Simulation summary

Calculations on the reaction AlCl3(g) → AlCl2* + Cl* (dissociative adsorption) at the two atoms of one dimer (bare Si and bare Si) on otherwise Cl-terminated Si(001)-(2×1) (lateral cell size 2.36 nm²) with HSE06-D3(BJ)//r²SCAN+rVV10 (remark: r2SCAN+rVV10 missed its lab check on barriers) yield an E_a (from the adsorbed state) of 0.11 eV, a barrier height measured from the separated reactants of -2.04 eV and an activation barrier for the reverse reaction of 0.11 eV.
With ωB97M-V//r²SCAN+rVV10 with a CCSD(T) cluster correction, we obtain for the reaction OH* + CF3COOH → O2CCF3* + H2O (surface group's replacement) on amorphous SiO2 with 4.1×10¹⁴ OH/cm² (lateral cell area of 1.45 nm²) (remark: not checked against measurements; one patch of a glass that a learned potential made) an activation barrier from the adsorbed state of 1.26 eV, an E_TS − E(separated reactants) of 0.27 eV and an activation energy of the reverse reaction starting from the adsorbed products of 0.72 eV.